AuCu3Ni10Ir2 (space group #47)
functional: PBEsol
formation energy from the elements: 0.06 eV/atom

CdHgSSe (space group Pmn21)
functional: PBEsol
formation energy from the elements: -0.39 eV/atom